Compound  Symmetry  Theory  Result
rhombohedral Mn2ScInO6  No. 146  r²SCAN+U  mean on site force constant (Mn) 284 N/m; mean on site force constant (Sc) 242 N/m; mean on site force constant (In) 243 N/m; mean on site force constant (O) 180 N/m
tetragonal Pt2Si  -  DFT (r2SCAN)  mean on site force constant (Pt) 207 N/m; mean on site force constant (Si) 180 N/m
tetragonal Ag2BeSiTe4  No. 82  r²SCAN+rVV10  mean on site force constant (Ag) 54 N/m; mean on site force constant (Be) 95 N/m; mean on site force constant (Si) 177 N/m; mean on site force constant (Te) 126 N/m
Sr2Zn(OH)6  P21/c  DFT (r2SCAN)  mean on site force constant (Sr) 122 N/m; mean on site force constant (Zn) 148 N/m; mean on site force constant (O) 335 N/m; mean on site force constant (H) 271 N/m
monoclinic MgBeS2  No. 8  DFT (r2SCAN)  mean on site force constant (Mg) 127 N/m; mean on site force constant (Be) 116 N/m; mean on site force constant (S) 154 N/m
tetragonal Sr3BN3  No. 123  DFT (r2SCAN)  mean on site force constant (Sr) 108 N/m; mean on site force constant (B) 546 N/m; mean on site force constant (N) 243 N/m
monoclinic Y2WO6  -  DFT (r2SCAN)  mean on site force constant (Y) 226 N/m; mean on site force constant (W) 683 N/m; mean on site force constant (O) 225 N/m
Sr2AgF8  Immm  DFT (r2SCAN)  mean on site force constant (Ag) 461 N/m; mean on site force constant (Sr) 94 N/m; mean on site force constant (F) 98 N/m
CsCu3S2  P-3m1  r²SCAN+rVV10  mean on site force constant (Cs) 30 N/m; mean on site force constant (Cu) 118 N/m; mean on site force constant (S) 162 N/m
rhombohedral LaMg3As3  No. 148  r²SCAN+rVV10  mean on site force constant (La) 103 N/m; mean on site force constant (Mg) 85 N/m; mean on site force constant (As) 111 N/m
ScPtBi  F-43m  DFT (r2SCAN)  mean on site force constant (Sc) 114 N/m; mean on site force constant (Pt) 131 N/m; mean on site force constant (Bi) 156 N/m
monoclinic Ba2SiO4  No. 11  DFT (r2SCAN)  mean on site force constant (Ba) 104 N/m; mean on site force constant (Si) 735 N/m; mean on site force constant (O) 234 N/m
ZnFe(CO3)2  P-1  r²SCAN+U  mean on site force constant (Zn) 126 N/m; mean on site force constant (Fe) 155 N/m; mean on site force constant (C) 891 N/m; mean on site force constant (O) 402 N/m
monoclinic YCu2ScTe4  No. 10  r²SCAN+rVV10  mean on site force constant (Y) 98 N/m; mean on site force constant (Cu) 61 N/m; mean on site force constant (Sc) 82 N/m; mean on site force constant (Te) 110 N/m
monoclinic Y2Mo4O15  No. 14  DFT (r2SCAN)  mean on site force constant (Y) 208 N/m; mean on site force constant (Mo) 950 N/m; mean on site force constant (O) 264 N/m
orthorhombic Sr2CoInO5  No. 36  r²SCAN+U  mean on site force constant (Sr) 131 N/m; mean on site force constant (Co) 255 N/m; mean on site force constant (In) 239 N/m; mean on site force constant (O) 149 N/m
monoclinic Ba2MgO3  No. 15  DFT (r2SCAN)  mean on site force constant (Ba) 100 N/m; mean on site force constant (Mg) 230 N/m; mean on site force constant (O) 116 N/m
TeO3  R-3c  DFT (r2SCAN)  mean on site force constant (Te) 678 N/m; mean on site force constant (O) 254 N/m
cubic PrHg  No. 221  DFT (r2SCAN)  mean on site force constant (Pr) 62 N/m; mean on site force constant (Hg) 37 N/m
monoclinic LiAuI4  No. 14  r²SCAN+rVV10  mean on site force constant (Li) 16 N/m; mean on site force constant (Au) 169 N/m; mean on site force constant (I) 65 N/m
tetragonal FeCo4Al5  No. 123  DFT (r2SCAN)  mean on site force constant (Fe) 156 N/m; mean on site force constant (Co) 200 N/m; mean on site force constant (Al) 178 N/m
rhombohedral La3YS6  No. 148  r²SCAN+rVV10  mean on site force constant (La) 127 N/m; mean on site force constant (Y) 142 N/m; mean on site force constant (S) 96 N/m
orthorhombic CaSc2O4  No. 63  DFT (r2SCAN)  mean on site force constant (Ca) 146 N/m; mean on site force constant (Sc) 261 N/m; mean on site force constant (O) 173 N/m
hexagonal Ca3V2O3S4  No. 173  DFT (r2SCAN)  mean on site force constant (Ca) 74 N/m; mean on site force constant (V) 430 N/m; mean on site force constant (O) 231 N/m; mean on site force constant (S) 111 N/m
tetragonal LaCuOSe  No. 129  DFT (r2SCAN)  mean on site force constant (La) 180 N/m; mean on site force constant (Cu) 34 N/m; mean on site force constant (O) 139 N/m; mean on site force constant (Se) 99 N/m
monoclinic Sr2(O2)F2  No. 12  DFT (r2SCAN)  mean on site force constant (Sr) 136 N/m; mean on site force constant (O) 184 N/m; mean on site force constant (F) 68 N/m
rhombohedral Sb10Se3  No. 166  r²SCAN+rVV10  mean on site force constant (Sb) 91 N/m; mean on site force constant (Se) 55 N/m
tetragonal Ba2Nb5O9  No. 123  DFT (r2SCAN)  mean on site force constant (Ba) 92 N/m; mean on site force constant (Nb) 325 N/m; mean on site force constant (O) 177 N/m
orthorhombic In3GeO6  No. 36  DFT (r2SCAN)  mean on site force constant (In) 188 N/m; mean on site force constant (Ge) 491 N/m; mean on site force constant (O) 167 N/m
rhombohedral Y2CSe  No. 160  DFT (r2SCAN)  mean on site force constant (Y) 151 N/m; mean on site force constant (C) 116 N/m; mean on site force constant (Se) 106 N/m
monoclinic Ga2Te2S  No. 9  r²SCAN+rVV10  mean on site force constant (Ga) 139 N/m; mean on site force constant (Te) 113 N/m; mean on site force constant (S) 130 N/m
monoclinic C12H18BaN8O10  No. 5  r²SCAN+rVV10  mean on site force constant (Ba) 106 N/m; mean on site force constant (C) 828 N/m; mean on site force constant (O) 385 N/m; mean on site force constant (N) 837 N/m; mean on site force constant (H) 236 N/m